1. SrHf(AsO4)2 (C2/m), n-type carriers: r2SCAN+SOC highest power factor over relaxation time (300 K) 10 ×10¹⁰ W/(m K² s), highest power factor over relaxation time (600 K) 22 ×10¹⁰ W/(m K² s), highest power factor over relaxation time (900 K) 33 ×10¹⁰ W/(m K² s)
2. defect chalcopyrite HgAl2Se4 (I-4), n-type carriers: HSE06+SOC highest power factor over relaxation time (300 K) 1.9 ×10¹⁰ W/(m K² s), highest power factor over relaxation time (600 K) 7.5 ×10¹⁰ W/(m K² s), highest power factor over relaxation time (900 K) 17 ×10¹⁰ W/(m K² s)
3. Rb3(B12H12)Cl (R-3m), n-type carriers: r2SCAN+SOC highest power factor over relaxation time (with a coefficient of at least 100 microvolt per K, 300 K) 2.8 ×10¹⁰ W/(m K² s), highest power factor over relaxation time (with a coefficient of at least 100 microvolt per K, 600 K) 7.9 ×10¹⁰ W/(m K² s), highest power factor over relaxation time (with a coefficient of at least 100 microvolt per K, 900 K) 22 ×10¹⁰ W/(m K² s)
4. YP3O9 (Cc), electrons: HSE06+SOC highest power factor over relaxation time (300 K) 3.1 ×10¹⁰ W/(m K² s), highest power factor over relaxation time (600 K) 8.5 ×10¹⁰ W/(m K² s), highest power factor over relaxation time (900 K) 15 ×10¹⁰ W/(m K² s)